{"formula": "OH/H-terminated Ge(100)-(2×1) (one of each per dimer, all OH on the same side of the dimer row)", "case": "surface Ge atom (bonded to H and 2 Ge, and to O of the adsorbate; 1.5 Å below the adsorbate-free surface's top heavy atom) beside reacted N2O (split into N2 (with no bond to the surface) and O (on Ge)), 0.78 nm⁻² coverage", "xc": "HSE06 ΔSCF on r2SCAN+rVV10 geometries", "remark": "a 3p hole stands in for the 3d one; other products may be lower", "core-level Ge 3d5/2 binding energy (from the vacuum level of the adsorbate-free surface, calibrated to one measured line) [eV]": 34.62, "core-level Ge 3d5/2 binding-energy shift (relative to the substrate's own line) [eV]": 0.67}